Task: estimate the r²SCAN result for Ag substituting for Rh at the Σ3 (111)[1-10] symmetric tilt grain boundary in CsCl-type RhAl (most stable site, one solute atom per 0.61 nm²).
Answer: shortest Ag-Al distance from the solute 2.80 Å, shortest Ag-Rh distance from the solute 3.09 Å and V$_{Vor}$(Ag solute) 17.2 Å3